First-principles data

## ZrN2O5 (space group #2)
HSE06+D3 results
volume: 13.0 Å³ per atom

## Li3Mn4CuP4 (space group #111)
DFT (r2SCAN) results
density: 3.77 g/cm³
energy above competing phases: 14 meV/atom
cohesive energy: 3.58 eV/atom

## RhSCl (space group #156)
hybrid DFT (HSE06) results
calculated band gap: 2.58 eV

## NaBaCd2GeBi (space group #11)
r2SCAN+rVV10 results
shear modulus: 25 GPa
Young's modulus: 61 GPa

## BiPtTiO6 (space group #149)
r2SCAN+rVV10 results
density: 8.71 g/cm³
energy above competing phases: 258 meV/atom
cohesive energy: 4.95 eV/atom
states at Fermi level: 0.45 per eV per atom

## TlSe-type thallium indium ditelluride
r2SCAN+rVV10 results
formation energy: -0.48 eV per atom

## orthorhombic silicon phosphide
derived from diffusion Monte Carlo on cohesion (with LDA's fixed nodes) and from the RPA on formation and cohesion (on r2SCAN's orbitals) results
shortfall of the RPA's cohesive energy: 0.08 eV per atom

## SiO2(NO2)(NO3) (space group #166)
r2SCAN+rVV10 results
formation energy: -1.02 eV per atom

## Li6Mn2ON2S (space group Pc), (30-2) surface
DFT (r2SCAN) results
remark: perhaps lowered by a distortion
surface energy: 0.91 J/m²

## LaCoSi2 (space group #63)
DFT (r2SCAN) results
volume: 18.0 Å³ per atom

## BaBiSnF7 (space group #148)
DFT (r2SCAN) results
volume: 17.1 Å³ per atom

## Au5SbS4 (space group #1)
r2SCAN+rVV10 results
density: 9.09 g/cm³
energy above competing phases: 30 meV/atom
cohesive energy: 3.51 eV/atom

## V2PdAu2 (space group #12)
DFT (r2SCAN) results
bulk modulus: 152 GPa

## BaMn2BiAs (space group I4mm)
DFT (r2SCAN) results
largest atomic moment: 4.04 μB
magnetisation: 0.00 T
lead of parallel spins over the best other order: -327 meV per magnetic atom

## YMgCu4 (space group #216)
revTPSS results
volume: 15.1 Å³ per atom

## HgMoSe2 (space group R3m)
AFQMC on cohesion (with the RPA's size correction) results
cohesive energy by AFQMC: 3.77 eV per atom
share of the cohesive energy that comes from correlation: 90 %